First-principles data

[DFT-PBEsol] As4BeSi2Zn in I-4, tetragonal: Debye temperature ΘD from the average sound velocity = 410.2 K